First-principles data

gaseous H2NCH2CH2NH2, name: ethylenediamine | B2GP-PLYP-D3(BJ)//ωB97X-D3(BJ) | vertical ionisation energy (VIE) 9.22 eV | adiabatic ionisation energy 7.98 eV
slab model of the orthorhombic Pca21 HfO$_2$ (101) surface (free-standing, 8 cation layers), bare slab, polar direction along c | r2SCAN+rVV10 (remark: not checked against measurements; includes the effect of the field from its faces' net charge; it may have no barrier to the lower form; only metastable) | surface excess energy per unit area relative to the parent crystal, averaged over both sides 2.370 J m⁻² | relative energy with the bulk monoclinic (P21/c) phase set to zero 717.7 meV per cation | energy relative to the most stable structure found for this film 6 meV per cation
separation of the isolated, weakly bound cluster anion CHCl$_2$I⁻ into CHCl$_2$ and I⁻ | ωB97M-V//ωB97X-D3(BJ) (remark: not checked against measurements) | dissociation energy (T = 0 K) 0.40 eV
one Pt atom on free-standing monolayer 1H-TaS2 with one S vacancy in the upper face, at the transition state for passing through | rev-vdW-DF2 | out-of-plane position relative to the sheet center plane 0.19 Å | Q$_B$(Pt) -0.36 e | m$_{Hirshfeld}$(Pt) 0.00 Bohr magnetons | total spin moment M$_{tot}$ 0 Bohr magnetons | shortest Pt–S distance d$_{min}$ 2.31 Å | shortest Pt–Ta distance d$_{min}$ 2.64 Å
GaF3(01-12) at its fivefold site, reaction Ga* + 3 F* + HNMe2(g) → Ga vacancy + GaF2(NMe2)(g) + HF(g) at a top Ga atom (originally bonded to 5 F), 2.01 nm² cell | r2SCAN+rVV10 (remark: this method missed its lab check on which materials etch) | overall energy of reaction per atom etched 4.99 eV
amorphous Al2O3 with 7.2 OH per nm², surface O atom (bonded to H, and to O of the adsorbate; accepting an H bond from O; 0.2 Å above the adsorbate-free surface's top heavy atom) beside reacted atomic O (turned into HO2 (with OH from the slab, on Al)), coverage 0.90 per nm² | r2SCAN ΔSCF on r2SCAN+rVV10 geometries (remark: one small patch, and a learned potential made the glass; the surface is metastable, as it has a lower form; other products may be lower) | O 1s CLS in the initial-state approximation, relative to the substrate peak 2.10 eV
hcp Ru (space group P63/mmc), Ti migration by the vacancy mechanism, path: the lowest for long-range travel, on Ru's site, paired with a vacancy of Ru | RPBE (remark: a rival form or path lies close; the same calculation in PBEsol missed its lab check) | pressure derivative of the migration barrier, dE_m/dP 2.0 Å³ | biaxial strain sensitivity of the activation energy for migration, (001) plane, tension positive -74 meV/% | lower limit over orientations of the slope of hopping barrier versus tensile strain, uniaxial loading along [100] -60 meV/% | upper limit over orientations of the slope of hopping barrier versus tensile strain, uniaxial loading along [100] 23 meV/%
amorphous In-Ga-Zn oxide (In:Ga:Zn = 4:1:1), In atom (with a share of the trapped electrons; neighbours O at 2.10, 2.15, 2.18 and 2.33 Å; nearest metal In at 3.04 Å; 5.82 Å from the defect) at interstitial H (charge -1; as a hydroxyl; nearest metals Ga at 2.4 Å, In at 2.6 Å, In at 2.7 Å, In at 2.8 Å and In at 3.2 Å) | r2SCAN ΔSCF (remark: not checked against measurements; a learned potential made the glass; metals trap two of the electrons, and in HSE06 such forms are almost never as stable as charge +1; includes a lasting rearrangement of the glass; without the cell's charged background, about 0.2 eV higher per unit of positive charge) | In 3d XPS binding energy shift vs. the mean over In atoms in the defect-free film -0.45 eV
gaseous pyrazole | CCSD(T)//ωB97X-D3(BJ) | vertical ionisation energy (VIE) 9.57 eV | adiabatic ionisation energy 9.23 eV
carbon (C) (space group Fd$\bar{3}$m, cubic), [111] compression with full transverse and shear relaxation | r2SCAN | transverse strain perpendicular to the loading direction and to [1$\bar{1}$0] at 24% compressive strain 4.0 % | transverse strain perpendicular to the loading direction and to [1$\bar{1}$0] at 26% compressive strain 5.1 % | transverse strain perpendicular to the loading direction and to [1$\bar{1}$0] at 27.2% compressive strain 6.4 % | transverse strain perpendicular to the loading direction and to [1$\bar{1}$0] at 27.7% compressive strain 7.1 % | transverse strain perpendicular to the loading direction and to [1$\bar{1}$0] at 28% compressive strain 7.5 % | transverse strain perpendicular to the loading direction and to [1$\bar{1}$0] at 28.5% compressive strain 8.2 %
LiTl (space group Pm-3m) | RPBE + Boltzmann transport with electron-phonon scattering (remark: the same calculation in r2SCAN missed its lab check; the phonons aren't converged) | resistivity due to electron-phonon scattering at 295 K 12.9 μΩ cm | λ$_{mfp}$ at 295 K, from ρλ/ρ$_e$-ph 6.76 nm
wurtzite GaN (space group P63mc), interstitial N, charge +2, spin 1/2, about C1 symmetry, nucleus: Ga with 4 N at 1.91 to 1.96 Å, 4.64 Å from the atom with the most spin | r2SCAN on HSE06 geometries (remark: the isotropic part lacks core polarization; in a test radical the isotropic part was over 25% off the all-electron value) | A$_{iso}$(⁶⁹Ga) 13.7 MHz | axial hyperfine coupling constant b of ⁶⁹Ga (with A∥ = a + 2b) 1.60 MHz
gas-phase silylation Ta((CH3)3CN)(N(CH3)2)3 + Si2H6 → Ta((CH3)3CN)(N(CH3)2)2(SiH3) + SiH3N(CH3)2 | PW6B95-D3(BJ)//ωB97X-D3(BJ) (remark: not checked against measurements) | ΔH$_r$(T = 298 K) 31.9 kJ mol⁻¹
α-cristobalite SiO2(101) with 4.9 F per nm², etch step (*O)2SiF2 + HF(g) + H2O(g) → (*O)SiF3 + *OH + H2O(g) (HF breaking the Si-O back bond, with H2O as the proton's relay; once the site has reacted with 1 HF), 1.63 nm² cell | transition-state theory on r2SCAN+rVV10 (remark: this method missed its lab check on barriers) | log10 k (k in s⁻¹) at 25 °C, starting from the adsorbed state 0.4 | log10 k (k in s⁻¹) at 250 °C, starting from the adsorbed state 4.6 | log10 k (k in s⁻¹) at 600 °C, starting from the adsorbed state 6.8
the gas-phase reaction Si(OMe)3(OtBu) → Si(OH)(OMe)3 + Me2C=CH2 | PBE0-D3(BJ) (remark: not checked against measurements) | 298 K reaction enthalpy 66.8 kJ mol⁻¹ | entropy change of the reaction at 298 K and 1 bar 191 J/(mol K)
hexafluoroacetylacetone (enol) adsorbed on fluorinated β-Ga2O3(010), with 2.9 terminal F and 8.7 bridging F per nm², 0.73 intact molecules per nm² | r2SCAN+rVV10 (remark: not checked against measurements; the surface is metastable, as it has a lower form) | adsorption energy E$_{ads}$ (negative = exothermic) -1.54 eV
the reaction AlCl2F* → AlClF* + Cl* on Al/Rh-terminated RhAl(110) | r2SCAN+rVV10//rev-vdW-DF2 (remark: this method puts whole depositions too far uphill) | reaction energy for separately adsorbed reactants and products -0.13 eV
amorphous InGaZnO4 of low density (5.53 g/cm³), Ga atom (bonded to 4 O at 1.83 to 1.91 Å), defect-free, quenched sample 5 | HSE06 on r2SCAN geometries (remark: such values missed their lab check; a learned potential made the glass) | C_Q (e²qQ/h) of ⁷¹Ga 22.7 MHz
bare TiN(100), C atom (bonded to O and Mo; one of 5 alike) of intact adsorbed Mo(CO)6, coverage 0.86 per nm² | RPBE ΔSCF on r2SCAN+rVV10 geometries (remark: not checked against measurements; a charge-transfer final state, so the main line may lie higher) | C 1s core-level shift (work function of the adsorbate-free surface added) with respect to C bound to O and Mo in gaseous molybdenum hexacarbonyl -4.11 eV
Cl atom transfer from adsorbed SiClF to the Si-terminated (112) surface of tetragonal WSi$_2$, leaving SiF* | harmonic transition-state theory on rev-vdW-DF2 (remark: this method missed its lab check on barriers; the surface itself rearranges) | common logarithm of the rate constant of the back reaction in s⁻¹ per site, at 300 °C and unit coverages 8.2
gas-phase reaction Mo(N(CH3)2)4 + cyclo[CH2SiH2CH2SiH2] → Mo(CH2SiH2CH2SiH2N(CH3)2)(N(CH3)2)3, second reactant: a molecular model of a carbosilane ring of two Si; surface modeled: a low-k organosilicate | r2SCAN-D4//ωB97X-D3(BJ) (remark: not checked against measurements) | ΔH$_r$(T = 298 K) -56.4 kJ mol⁻¹
amorphous TiO$_2$ with 4.1 OH per 100 Å² of surface, bis(ethylcyclopentadienyl)ruthenium adsorbed on a full inhibitor layer of acetylacetone (enol) (bound by Hacac + OH* → C5H7O2* + H2O; 2.0 per nm²), less one molecule per cell,, in-plane cell area 1.46 nm² | transition-state theory on optB88-vdW//r2SCAN+rVV10 (remark: not checked against measurements; one patch of a glass that a learned potential made; with estimated vibrations) | Arrhenius activation energy of molecular desorption at 250 °C 1.10 eV | lg(k$_{des}$/s⁻¹), molecular desorption, T = 150 °C 5.1 | lg(k$_{des}$/s⁻¹), molecular desorption, T = 250 °C 7.6 | lg(k$_{des}$/s⁻¹), molecular desorption, T = 350 °C 9.3
boron-doped amorphous silica (4 B per 15 Si, Si$_{30}$B$_8$O$_{72}$ supercell), reaction B-O + HF → B-F + H-O of one molecule with one B-O bond, one site picked for a low-lying product, d(B–O) = 1.38 Å, ∠B–O–B = 130°, attacked B bound to 3 O, leaving O to 2 B | r2SCAN+rVV10 (remark: this method missed its lab check on reaction energies; the glass is a bond-switching model) | Gibbs free energy of reaction at 25 °C with each gas at 1 bar -0.54 eV | Gibbs free energy of reaction at 400 °C with each gas at 1 bar 0.00 eV | Gibbs free energy of reaction at 900 °C with each gas at 1 bar 0.68 eV
an adlayer of OH on Al/Sc-terminated Al3Sc(111), 1.16 nm² cell | r2SCAN+rVV10//rev-vdW-DF2 (remark: not checked against measurements; the surface itself rearranges; at best metastable in rev-vdW-DF2) | mean formation energy per adsorbate at 15.5 per nm², against H$_2$O(g) and H$_2$(g) -1.38 eV